amorphous 2:1:3 indium-gallium-zinc oxide, O atom (bonded to 1 In, 1 Ga and 2 Zn; 2.90 Å from the defect) at an O vacancy holding one H (charge -1; as H on metal; the missing O was bonded to 3 In and 1 Zn; nearest metals In at 2.0 Å, Zn at 2.4 Å, In at 2.4 Å, In at 2.5 Å and Zn at 2.9 Å)
functional: r²SCAN
remark: such values missed their lab check; a learned potential made the glass; metals trap two of the electrons, and in HSE06 such forms are almost never as stable as charge +1; includes a lasting rearrangement of the glass
quadrupole coupling C_Q of ¹⁷O: -1.97 MHz
field-gradient asymmetry η: 0.53

amorphous 2:3:1 indium-gallium-zinc oxide, O atom (bonded to 2 In and 1 Ga; 3.02 Å from the defect) at an O vacancy holding one H (charge -1; as H on metal; the missing O was bonded to 1 In, 1 Ga and 1 Zn; nearest metals In at 1.8 Å, Zn at 2.1 Å, Ga at 2.3 Å, In at 3.2 Å and In at 3.3 Å)
functional: HSE06 on r²SCAN geometries
remark: such values missed their lab check; a learned potential made the glass; it may ionize in a larger cell; metals trap two of the electrons, and in HSE06 such forms are almost never as stable as charge +1; includes a lasting rearrangement of the glass
quadrupole coupling C_Q of ¹⁷O: 3.63 MHz

amorphous 1:4:1 indium-gallium-zinc oxide, O atom (bonded to 2 Ga and 1 Zn; to 3 Ga without the defect; 2.88 Å from the defect) at an O vacancy holding one H (charge -1; as H on metal; the missing O was bonded to 3 Ga; nearest metals Ga at 1.5 Å, Ga at 2.1 Å, Ga at 2.4 Å, Ga at 3.7 Å and Ga at 3.8 Å)
functional: HSE06 on r²SCAN geometries
remark: such values missed their lab check; a learned potential made the glass; metals trap two of the electrons, and in HSE06 such forms are almost never as stable as charge +1
quadrupole coupling C_Q of ¹⁷O: 5.05 MHz

amorphous Ga-Zn oxide (Ga:Zn = 1:1), O atom (bonded to 2 Ga and 2 Zn at 1.81 to 2.48 Å), defect-free, quenched sample 7
functional: r²SCAN
remark: such values missed their lab check; a learned potential made the glass
quadrupole coupling C_Q of ¹⁷O: 4.34 MHz
field-gradient asymmetry η: 0.55

amorphous InGaO_x (In/Ga = 1/2), O atom (bonded to 3 In and 1 Ga; 3.68 Å from the defect) at an O vacancy holding two H (charge +2; as one H on metal and a hydroxyl; the missing O was bonded to 3 Ga; nearest metals Ga at 1.8 Å, Ga at 2.3 Å, Ga at 2.7 Å, Ga at 3.0 Å and Ga at 3.0 Å)
functional: LAK on r²SCAN geometries
remark: such values missed their lab check; a learned potential made the glass
quadrupole coupling C_Q of ¹⁷O: 1.71 MHz

amorphous 3:1:1 indium-gallium-zinc oxide, O atom (bonded to 3 In and 1 Ga; 3.43 Å from the defect) at an O vacancy (charge +2; the missing O was bonded to 2 In and 1 Ga; nearest metals Ga at 1.7 Å, In at 2.1 Å, In at 2.3 Å, In at 3.2 Å and Ga at 3.3 Å)
functional: HSE06 on r²SCAN geometries
remark: such values missed their lab check; a learned potential made the glass
quadrupole coupling C_Q of ¹⁷O: -2.96 MHz

amorphous 10:1:1 indium-gallium-zinc oxide, O atom (bonded to 3 In; 2.80 Å from the defect) at an O vacancy (charge +2; the missing O was bonded to 3 In and 1 Ga; nearest metals Ga at 2.2 Å, In at 2.3 Å, In at 2.8 Å and Ga at 3.9 Å)
functional: r²SCAN
remark: such values missed their lab check; a learned potential made the glass; includes a lasting rearrangement of the glass; the sign means little, as η is near 1
quadrupole coupling C_Q of ¹⁷O: 2.42 MHz
field-gradient asymmetry η: 0.91

amorphous InGaO_x (In/Ga = 1/5), O atom (bonded to 1 In and 2 Ga at 1.84 to 2.25 Å), no defects, quench #5
functional: r²SCAN
remark: such values missed their lab check; a learned potential made the glass
quadrupole coupling C_Q of ¹⁷O: 5.72 MHz
field-gradient asymmetry η: 0.52

amorphous InZnO_x (In/Zn = 2/1), O atom (neighbours In at 2.02 Å (which has 4 O), In at 2.08 Å (5 O), In at 2.32 Å (6 O), In at 2.44 Å (6 O); 2.48 Å from the defect) at an O vacancy (charge +2; the missing O was bonded to 3 In; nearest metals In at 2.3 Å, In at 2.3 Å, In at 2.4 Å, Zn at 3.1 Å and In at 3.6 Å)
functional: LAK on r²SCAN geometries
remark: such values missed their lab check; a learned potential made the glass
quadrupole coupling C_Q of ¹⁷O: -2.41 MHz
field-gradient asymmetry η: 0.73

amorphous 3:2:1 indium-gallium-zinc oxide, O atom (bonded to 3 In and 1 Ga; 2.99 Å from the defect) (the higher in coupling of 2 such) at an O vacancy (charge 0; the missing O was bonded to 3 In and 1 Ga; nearest metals In at 1.9 Å, In at 2.1 Å, In at 2.4 Å, Ga at 2.4 Å and Ga at 3.7 Å)
functional: LAK on r²SCAN geometries
remark: such values missed their lab check; a learned potential made the glass; it may ionize in a larger cell
quadrupole coupling C_Q of ¹⁷O: 2.79 MHz

amorphous In-Ga-Zn oxide (In:Ga:Zn = 1:3:6), O atom (bonded to 4 Zn at 1.96 to 2.04 Å), defect-free, quenched sample 5
functional: HSE06 on r²SCAN geometries
remark: such values missed their lab check; a learned potential made the glass
quadrupole coupling C_Q of ¹⁷O: -2.31 MHz

amorphous GaZnO_x (Ga/Zn = 2/1), O atom (bonded to 2 Ga and 1 Zn at 1.83 to 2.12 Å), no defects, quench #6
functional: r²SCAN
remark: such values missed their lab check; a learned potential made the glass
quadrupole coupling C_Q of ¹⁷O: 4.01 MHz
field-gradient asymmetry η: 0.85

InGaZnO4 in the amorphous state, O atom (bonded to 2 In and 2 Zn; 3.70 Å from the defect) at an O vacancy (charge +2; the missing O was bonded to 1 In and 2 Zn; nearest metals Zn at 2.0 Å, In at 2.2 Å, Zn at 2.4 Å, Ga at 2.7 Å and Ga at 2.7 Å)
functional: LAK on r²SCAN geometries
remark: such values missed their lab check; a learned potential made the glass
quadrupole coupling C_Q of ¹⁷O: 3.81 MHz

amorphous In-Ga-Zn oxide (In:Ga:Zn = 1:2:1), O atom (bonded to 2 Ga and 1 Zn at 1.84 to 1.98 Å), defect-free, quenched sample 7
functional: r²SCAN
remark: such values missed their lab check; a learned potential made the glass
quadrupole coupling C_Q of ¹⁷O: 3.81 MHz
field-gradient asymmetry η: 0.77

amorphous GaZnO_x (Ga/Zn = 5/1), O atom (bonded to 3 Ga; 2.64 Å from the defect) at an O vacancy holding two H (charge +2; as one H on metal and a hydroxyl; the missing O was bonded to 3 Ga; nearest metals Ga at 1.6 Å, Ga at 2.6 Å, Ga at 3.0 Å, Ga at 3.3 Å and Ga at 3.3 Å)
functional: r²SCAN
remark: such values missed their lab check; a learned potential made the glass; the sign means little, as η is near 1
quadrupole coupling C_Q of ¹⁷O: 4.47 MHz
field-gradient asymmetry η: 0.91

Ga2O3 in the amorphous state, O atom (bonded to 3 Ga; 2.78 Å from the defect) at interstitial H (charge -1; as a hydroxyl; nearest metals Ga at 2.4 Å, Ga at 2.5 Å, Ga at 2.7 Å, Ga at 2.7 Å and Ga at 2.8 Å)
functional: LAK on r²SCAN geometries
remark: such values missed their lab check; a learned potential made the glass; metals trap two of the electrons
quadrupole coupling C_Q of ¹⁷O: 5.19 MHz

amorphous 5:1:6 indium-gallium-zinc oxide, O atom (bonded to 1 In, 1 Ga and 2 Zn; 3.03 Å from the defect) at an O vacancy holding two H (charge 0; as two H on metals; the missing O was bonded to 4 Zn; nearest metals Zn at 1.9 Å, Zn at 1.9 Å, Zn at 1.9 Å, Zn at 2.2 Å and Ga at 3.5 Å)
functional: r²SCAN
remark: such values missed their lab check; a learned potential made the glass
quadrupole coupling C_Q of ¹⁷O: 2.12 MHz
field-gradient asymmetry η: 0.82

amorphous InZnO_x (In/Zn = 1/2), O atom (of a hydroxyl; neighbours Zn at 1.99 Å (which has 4 O), Zn at 2.03 Å (4 O), Zn at 2.12 Å (6 O); H at 0.986 Å; 0.99 Å from the defect) at interstitial H (charge +1; as a hydroxyl; nearest metals Zn at 2.3 Å, Zn at 2.4 Å, In at 2.5 Å, Zn at 2.5 Å and Zn at 2.6 Å)
functional: r²SCAN
remark: such values missed their lab check; a learned potential made the glass
quadrupole coupling C_Q of ¹⁷O: -5.05 MHz
field-gradient asymmetry η: 0.42

amorphous InGaO_x (In/Ga = 2/1), O atom (bonded to 4 In at 2.05 to 2.32 Å), no defects, quench #6
functional: r²SCAN
remark: such values missed their lab check; a learned potential made the glass
quadrupole coupling C_Q of ¹⁷O: 1.96 MHz
field-gradient asymmetry η: 0.29

amorphous InZnO_x (In/Zn = 1/5), O atom (bonded to 4 Zn; 3.55 Å from the defect) at an O vacancy (charge +2; the missing O was bonded to 1 In and 3 Zn; nearest metals Zn at 2.4 Å, Zn at 2.5 Å, Zn at 2.7 Å, Zn at 3.1 Å and In at 3.1 Å)
functional: r²SCAN
remark: such values missed their lab check; a learned potential made the glass; includes a lasting rearrangement of the glass
quadrupole coupling C_Q of ¹⁷O: 1.66 MHz
field-gradient asymmetry η: 0.38

amorphous In-Ga-Zn oxide (In:Ga:Zn = 1:1:2), O atom (bonded to 1 In and 2 Ga; 2.87 Å from the defect) at interstitial H (charge +1; as a hydroxyl; nearest metals In at 2.7 Å, In at 2.8 Å, Zn at 2.9 Å, Zn at 2.9 Å and Ga at 3.1 Å)
functional: HSE06 on r²SCAN geometries
remark: such values missed their lab check; a learned potential made the glass
quadrupole coupling C_Q of ¹⁷O: 6.43 MHz